First-principles data

Cs2LiBiO4 (space group Cmc21, No. 36)
functional: a learned potential, harmonic, on a structure that the potential relaxed and DFT didn't
lowest zone-center optical phonon frequency (MLIP, imaginary shown as negative): 40 cm-1
MLIP highest zone-center phonon frequency without the non-analytical correction: 692 cm-1
lowest phonon frequency at cell-doubling wavevectors from a machine-learning potential (negative if imaginary): 24 cm-1
wavenumber of the largest imaginary mode from a machine-learned force field (written as negative, 0 if absent): 0 cm-1
maximum phonon frequency (machine-learning potential): 693 cm-1
⟨ω_ph⟩ (ML potential): 250 cm-1